Calculated properties

| Crystal | Space group | Method | Result |
|---|---|---|---|
| Sn3O2 | #20 | PET-MAD, harmonic, on a structure that the potential relaxed and DFT didn't | frequency of the softest zone-centre optic mode with a machine-learning interatomic potential (negative when imaginary) -52 cm⁻¹; MLIP highest zone-center phonon frequency without the non-analytical correction 760 cm⁻¹; lowest vibrational wavenumber among modes that double the unit cell (machine-learned force field, negative when imaginary) -52 cm⁻¹; most negative phonon frequency (MLIP, 0 if no imaginary modes) -52 cm⁻¹; highest phonon frequency from a machine-learned interatomic potential 772 cm⁻¹ |
| Cr2GeO5 | #2 | r²SCAN+U | mass per unit volume 5.40 g/cc; ΔE vs. competing phases 30 meV per atom |
| Ta4C3 | #91 | DFT (r2SCAN) | mass per unit volume 14.51 g/cc; ΔE vs. competing phases 34 meV per atom; E_coh 8.49 eV per atom; D(EF) 0.35 per eV per atom |
| MnFeB | #186 | DFT-PBEsol | heat of formation -0.12 eV per atom |
| Na4WSe4S | P21/c | r²SCAN+rVV10 | heat of formation -0.94 eV per atom |
| LiAlMo4O8 | #186 | r²SCAN+U | G 66 GPa; Young's modulus of elasticity 175 GPa |
| RbBaHgSb | #129 | hybrid DFT (HSE06) | computed smallest direct band-gap energy Eg,dir 1.40 eV; computed band gap with SOC 1.11 eV |
| Si2Sb3 | Cmce | r²SCAN+rVV10 | atomic volume 27.9 Å3/atom |